formula  space group  theory  result
LaPd₅P  P4/mmm  DFT (PBEsol)  ΔEf -0.68 eV per atom
Ga₂Al₃As₃Sb₂  Imm2  HSE06 hybrid DFT  V/N 25.4 Å^3/atom
Ga4BP5  I-4m2  PET-MAD-S 1.6 (machine-learned potential)  Voigt–Reuss–Hill shear modulus 63.58 GPa; VRH-averaged elastic modulus E 155.2 GPa; C11 183.1 GPa; C12 30.10 GPa; C13 59.91 GPa; C33 166.4 GPa
Ga₃AlP₃N  R3m  DFT (PBEsol)  Voigt–Reuss–Hill shear modulus 52.82 GPa; VRH-averaged elastic modulus E 134.4 GPa; C11 170.0 GPa; C12 65.72 GPa; C13 50.81 GPa; C33 212.6 GPa